Calculated properties

compound; system; theory; remark; result
Si(100)-(2×1), with one H on each dimer atom; reaction Si-H* + Zr(NMe2)4 → Si-NMe2* + ZrH(NMe2)3 (ligand's swap with surface hydrogen), 1.18 nm² cell; rev-vdW-DF2//r²SCAN+rVV10; not checked against measurements; "reactant Ead (negative for exothermic adsorption) -0.69 eV; reaction energy from separated reactants to separated products 0.40 eV; E(adsorbed products before desorption) − E(separated reactants) -0.59 eV; desorption energy of the gas-phase product 0.99 eV"
aqueous WO2(OH)-OWO2OH + H3PO4 reaction (W–O cleavage, WO3 cluster model); 1 explicit waters added, 1 mol/L etchant, incoming group attaches to the metal first; ωB97M-V/SMD//B3LYP-D4; "this method missed its lab check; the metal has fewer neighbors than in many solids, so may react far more easily than its film; the metal may hold too few waters; ωB97M-V's barriers on metals are below measured ones; forms with a further bridge, which can be much lower, were left out"; "contribution of the gas-phase electronic energy to Δ‡G at T = 25 °C -2.1 kJ mol⁻¹; continuum solvation contribution to the Gibbs energy of activation at 25 °C 46.0 kJ mol⁻¹; zero-point correction to the Gibbs free energy barrier at 25 °C -7.3 kJ mol⁻¹; thermal enthalpy correction to ΔG‡ (excluding ZPE) at 25 °C 0.7 kJ mol⁻¹; entropy term (-TΔS) of the free energy barrier at 25 °C -2.8 kJ mol⁻¹"
additional B atom in a-Ta36Si14N50; averaged over the simulated samples; DFT (r2SCAN); "not checked against measurements; the glass itself settled at a site, which makes this unsure; the glass itself settled at a saddle, which makes this unsure; a most stable site has a host atom moved to another place, and a lower one may have been missed; a learned potential made the glass"; ΔZPE of the diffusion activation energy -0.03 eV
SiF3 adsorbed on CsCl-type RuSi(110), Ru/Si termination, Si precoverage 14.4 nm⁻²; in-plane cell area 0.97 nm²; r²SCAN+rVV10//rev-vdW-DF2; the same calculation in rev-vdW-DF2 missed its lab check on clean surfaces; "formation energy taking HF(g), SiH4(g) and H2(g) as reference states -4.39 eV; coverage-induced change in adsorption energy from the clean surface (positive if weaker) 0.80 eV"
ZrCpCl3* + AlH3* → ZrCpCl2* + AlH3Cl* on Al-terminated D0_23-ZrAl3(110); -; r²SCAN+rVV10//rev-vdW-DF2; "the same calculation in rev-vdW-DF2 missed its lab check; the saddle is mainly another motion than the bond's breaking; further bonds break past the saddle"; reaction barrier referenced to the separately adsorbed reactants 0.53 eV
H_i near the amorphous-SiO2/β-Ga2O3(010) heterointerface; depth of 1.6 Å in amorphous SiO2 from interface 2, 1 O neighbor(s) in charge state +1, 1 Ga neighbor(s) in charge state -1; hybrid DFT (HSE06); "one site in one model; its depth differs with its charge; this method missed its lab check"; "(+1/-1) charge transition level above the VBM of β-Ga2O3 3.78 eV; transition level below conduction band of β-Ga2O3 (+1/-1) 0.42 eV; thermodynamic transition level ε(+1/-1) relative to the valence band maximum of amorphous SiO2 3.58 eV; (+1/-1) charge transition level below the CBM of amorphous SiO2 3.90 eV"
amorphous oxide with a metal composition of In:Ga:Zn = 3:2:1; O atom (neighbours Ga at 1.91 Å (which has 5 O), In at 2.10 Å (6 O), In at 2.18 Å (6 O), In at 2.20 Å (6 O)), melt-quench model no. 5, without defects, 1 eV smearing, energy calibration from the experimental ZnO peak position; r²SCAN with a full core hole; "not checked against measurements; a learned potential made the glass"; "oxygen K-edge photoabsorption cross section at peak 1 of 3 1.11 Mb; X-ray absorption cross-section σ at the 2nd of 3 O K-edge peaks 0.89 Mb; O K-edge XANES intensity at the top of peak 3 of 3 (as a cross section) 0.71 Mb"
Ge(111):H (1 H on each outermost Ge); recoil ejection of H from the surface, H recoil perpendicular to and away from the surface, outermost site, 1 H–Ge surface bond, cell area 1.25 nm², 0 K; DFT (r2SCAN); this method missed its lab check on differences between elements' cohesive energies; energy cost of removing a neutral hydrogen atom with all atomic positions fixed 3.16 eV